Calculated properties

reaction Rh(MeCp)(chd)* → Rh(chd)* + (MeCp)* on Rh(111) precovered with 5.7 NH per nm², 1.57 nm² cell, chd: 1,3-cyclohexadiene by optB88-vdW//rev-vdW-DF2 (remark: the same calculation in rev-vdW-DF2 missed its lab check on clean surfaces' barriers; the barrier may be far too high, as the path may not begin at the reactant's lowest pose; the clean surface's value is doubtful; DFT didn't follow the whole path; it binds differently on the clean surface) => transition-state energy relative to that on the clean surface, both referenced to the gas phase 1.41 eV
monoclinic ZrO₂ [P2₁/c, no. 14], complex of a carbon-for-oxygen substitution and a gallium-for-zirconium substitution (CO–GaZr), charge +2, spin 1/2, on the O site with 3 Zr at a mean 2.09 Å, about C1 symmetry, nucleus: O with 1 C at 1.34 Å and 2 Zr at 2.18 to 2.22 Å, 1.34 Å from the atom with the most spin by DFT-HSE06 => p-orbital spin population in the atom's PAW sphere 0.054 electrons
surface reaction Ta(CH₃O)₄(NH₂)* → Ta(CH₃O)₄* + NH₂* on the N termination of ε-phase TaN(101̄1) by harmonic transition-state theory on rev-vdW-DF2 (remark: this method missed its lab check on barriers) => log10 of the reverse rate constant in s⁻¹ at 300 °C, per site at unit coverages -3.3
GaN (101̄0) surface, otherwise clean, reaction C2H5* + H* → C2H6(g) (recombinative desorption) at two top atoms that face each other across a trough (Ga-C2H5 and N-H), 1.32 nm² cell by transition-state theory on rev-vdW-DF2//r2SCAN+rVV10 (remark: r2SCAN+rVV10 missed its lab check on barriers) => decadic logarithm of the kinetic constant in 1/s from the starting configuration of the reaction path at 700 °C 6.2, decadic logarithm of the kinetic constant in 1/s from the starting configuration of the reaction path at 900 °C 7.4, decadic logarithm of the kinetic constant in 1/s from the starting configuration of the reaction path at 1100 °C 8.2
gaseous Zr(NMe2)3(SMe), name: tris(dimethylamido)(methanethiolato)zirconium by binary-encounter-Bethe (BEB) theory on G0W0 levels//ωB97X-D3(BJ) (remark: not checked against measurements) => Maxwellian electron-impact ionization rate coefficient at T_e = 2 eV 1.9e-15 m³/s, Maxwellian electron-impact ionization rate coefficient at T_e = 3 eV 1.2e-14 m³/s, Maxwellian electron-impact ionization rate coefficient at T_e = 5 eV 6.5e-14 m³/s, Maxwellian electron-impact ionization rate coefficient at T_e = 10 eV 3e-13 m³/s
Ta₂N [P3̄1m, no. 162], iron diffusion by exchange with a vacancy, on Ta's site, paired with a vacancy of Ta by DFT-r2SCAN (remark: not checked against measurements; activation energies built on it missed their lab check) => E_m in the (001) plane 3.20 eV, upper bound on the barrier to 3D long-range migration, E_m 3.60 eV, E_saddle,max (solute hops) − E_min (solute–vacancy pair) 1.70 eV
Ir(111) (clean surface), W atom (in F5W; bonded to 5 F, and to Ir of the surface) of the adsorbed product of the step WF6 → WF5* + F*, coverage 0.98 per nm² by RPBE ΔSCF on r2SCAN+rVV10 geometries (remark: its lab check passed, but had no case like this; its calibration, in a metal, may not carry over; the product may have lower forms; less sure for a transition metal in a compound) => E_B(W 4f7/2) (E_F = 0, calibrated to one experimental line) 34.02 eV
substitutionally Zr-doped Zn₂SnO₄ (P₄₁₂₂) (6.25% of Zn sites, 1.5×10²¹ cm⁻³), periodic array of neutral dopants, site beside 6 O, at the undoped r2SCAN lattice, site symmetry 2, no spin-orbit coupling by HSE06 on r2SCAN geometries (remark: not checked against measurements; another form is close in energy, and other methods may prefer it) => Fermi energy measured from the bottom of the conduction band 1.952 eV
Rh substituted for one N atom 4.3 Å below the TiN(100) surface by BEEF-vdW on rescaled rev-vdW-DF2 geometries (remark: the same calculation in rev-vdW-DF2 missed its lab check on pure metals) => defect formation energy of substitutional Rh at N site, referenced to elemental solid Rh and gaseous NH₃ minus 3/2 H₂ 5.88 eV
surface-fluorinated β-Ga₂O₃(010), 11.6 F nm⁻², ligand transfer F* + SiH2Cl2 → Cl* + SiH2FCl, which hands Cl to a top Ga atom (originally bonded to 3 F and 2 O), 1.37 nm² cell by transition-state theory on RPBE//r2SCAN+rVV10 (remark: r2SCAN+rVV10 missed its lab check on barriers; a lower path may exist; the surface is metastable, as it has a lower form) => log10 of the reaction rate per free site (s⁻¹) from the gas at 1 Torr and 250 °C -6.2, log10 of the reaction rate per free site (s⁻¹) from the gas at 1 Torr and 350 °C -5.2
the reaction Mo(CH2CHCH2)Cp(CO)2* + H* → MoCp(CO)2* + CH3CHCH2* on Mo(321) precovered with 10.8 H per nm², 1.67 nm² cell by r2SCAN+rVV10//rev-vdW-DF2 (remark: the same calculation in rev-vdW-DF2 missed its lab check on clean surfaces' barriers; an adsorbate's ring lies on the surface, and has nearly left its metal; the barrier may be too low, as DFT didn't follow the whole path) => reaction barrier referenced to the separately adsorbed reactants 1.05 eV
thermal ALD of Ni on Ni(111) from NiCp2, then O2, then CH3OH, doses: 10 Pa for 2 s then 100 Pa for 10 s then 100 Pa for 10 s, with 5 s purges by a mean-field microkinetic model on rev-vdW-DF2 (worse than guessing on published processes) (remark: this model missed its lab check; may miss an oxide, with no Hubbard U; the model has no sink for the precursor's carbon, so any that stays limits growth; saturation is unsure, as dense layers rebuild the surface; the precursor may go on decomposing, so the real window may end far lower; the film may be impure; the window has gaps) => low-temperature edge of the ALD window for temperatures scanned from 50 to 400 °C 75 °C